DFT results

With r2SCAN, we obtain for the (110) surface of CuZn2Al [Pmm2] a surface formation energy of 0.86 J m⁻².
With r2SCAN+rVV10, we obtain for Ge3Mo2O12 (001) [P2/m] a semilocal ionisation potential IP = E_vac − E_V of 7.88 eV and a semilocal electron affinity χ = E_vac − E_C of 6.45 eV.
With r2SCAN+D4, we obtain for V6MoSe11S3 [R3] (remark: the magnetic order is undecided) a maximum local moment m_max of 0.96 μB, a spontaneous magnetization of 0.00 T and a magnetic energy difference ΔE = E_other − E_FM (lowest-energy other order) of -1 meV per magnetic atom.
Calculations on YbSr3Cl8 [Pm-3m] (spin-unpolarized) with HSE06+D3 yield a calculated minimum direct energy gap of 3.37 eV and a crystallographic density D_x of 3.72 g cm⁻³.
Calculations on Mo3Sb4Te3 [Im-3m] with r2SCAN+rVV10 yield a calculated E_g of 0.00 eV.
Calculations on Zr3PS4 [R-3m] with r2SCAN yield a ΔE_f of -1.72 eV atom⁻¹.
Calculations on AuAg24Ca7F48 [Cmm2] with HSE06 yield a calculated E_g of 0.32 eV.
Calculations on Ga2Mg3BaGe2O10Cl2 [P21/m] with HSE06 yield a magnetic moment per atom of 0.00 μB per atom.
With the study of a defect (r2SCAN, against HSE06's band edges, with one trapped carrier's self-interaction removed), we obtain for Cs on Ba's site in rock-salt BaO [Fm-3m] a defect formation energy at mid-gap under the most favorable growth conditions of -0.10 eV.
With r2SCAN, we obtain for a native oxygen interstitial (O_i) in RbLaO4C [P-6m2] (remark: in a cell of 21 atoms) a binding energy (BE) of one additional O atom of 0.32 eV and a relaxation volume Ω_rel of an interstitial oxygen atom of 3.5 Å^3.
Calculations on MoTaSn2Be4Ag8Te16 [P1] with r2SCAN+rVV10 yield a crystallographic density D_x of 6.12 g cm⁻³, a formation energy ΔE_cp relative to the most competing phases of 154 meV per atom and an E_coh per atom of 3.28 eV atom⁻¹.
With r2SCAN+rVV10, we obtain for SnSO4F2 [P4/n] a crystallographic density D_x of 3.16 g cm⁻³, a formation energy ΔE_cp relative to the most competing phases of 31 meV per atom and an E_coh per atom of 4.26 eV atom⁻¹.
Calculations on Pb4La4Th5O20 [Cmcm] with r2SCAN yield a volume of 21.6 Å³ per atom.
As measured, P3N5 (Imm2) has a density of 3.65 g/cm³ (γ). With r2SCAN+rVV10, we obtain for gamma-triphosphorus pentanitride [Imm2] a crystallographic density D_x of 3.66 g cm⁻³, a formation energy ΔE_cp relative to the most competing phases of 56 meV per atom and an E_coh per atom of 4.74 eV atom⁻¹.
With r2SCAN+rVV10, we obtain for Bi9Pb8Te9 [C2/m] a ΔE_f of -0.28 eV atom⁻¹.
Calculations on MoWO6 [P21/c] with r2SCAN+rVV10 yield a magnetic moment per atom of 0.00 μB per atom.
With r2SCAN+rVV10, we obtain for Re2Zn4Te5O26 [P-3] a crystallographic density D_x of 6.19 g cm⁻³, a formation energy ΔE_cp relative to the most competing phases of 56 meV per atom and an E_coh per atom of 4.28 eV atom⁻¹.
Calculations on AlInCu2Se4 [I-4] with HSE06 yield a magnetic moment per atom of 0.00 μB per atom.
With r2SCAN, we obtain for NaMnW2O8 [P-1] a volume of 11.6 Å³ per atom.
With r2SCAN, we obtain for Bi3Pd [P2/c] a magnetic moment per atom of 0.00 μB per atom.
Calculations on Cd8Ag7Cs [P-31m] with r2SCAN+rVV10 yield a crystallographic density D_x of 7.98 g cm⁻³, a formation energy ΔE_cp relative to the most competing phases of 36 meV per atom, an E_coh per atom of 2.14 eV atom⁻¹ and a D(E_F) of 0.31 per eV per atom.
Calculations on In2CdGeP4 [I-4] with r2SCAN+rVV10 yield a calculated minimum direct energy gap of 0.86 eV.
Calculations on TiSi35C36 [P3m1] with HSE06+D3 yield a ΔE_f of -0.33 eV atom⁻¹.
Calculations on Y4PI5 [C2/m] with r2SCAN+rVV10 yield a volume of 32.2 Å³ per atom.
With RPA, on RPBE's structures, we obtain for the (001) surface of Ni2PtSi6 [C2/c] (sites: 2) a H adsorption energy (RPA) of -0.24 eV, an E_ads^RPA(CO) of 0.22 eV and an adsorption energy difference (H minus CO) in the random phase approximation of -0.46 eV.
Calculations on NbRu2Ge [I4/mmm] with r2SCAN yield a crystallographic density D_x of 10.39 g cm⁻³, a formation energy ΔE_cp relative to the most competing phases of 40 meV per atom, an E_coh per atom of 6.10 eV atom⁻¹ and a D(E_F) of 0.41 per eV per atom.
Calculations on Ti4ON [P-3m1] with r2SCAN yield a volume of 12.2 Å³ per atom.
With HSE06, we obtain for GeSi35C36 [P3m1] a calculated E_g of 2.35 eV.
With r2SCAN, we obtain for La2GeSi [P21/m] a shear elastic modulus of 42 GPa and a Young's modulus of elasticity of 104 GPa.
With r2SCAN, we obtain for AlBe2Zn2LiS6 [Pna21] an energy separation to the next conduction band at the CBM of 0.11 eV, a minimum VB1–VB2 splitting over states near the VBM of 0.00 eV, a m_h* along the lightest direction of 1.25 m0, a m_h* along the heaviest direction of 1.75 m0, an absolute VBM offset between spin channels of 0.00 eV and an energy separation between the highest and second-highest valence bands at the VBM k-point of 0.01 eV.
Calculations on strontium tungstate (SrWO4) [P21/c] with HSE06 yield a calculated minimum direct energy gap of 6.40 eV.
With r2SCAN, we obtain for MoSi2P4 [R3m] a crystallographic density D_x of 3.42 g cm⁻³, a formation energy ΔE_cp relative to the most competing phases of -14 meV per atom and an E_coh per atom of 4.43 eV atom⁻¹.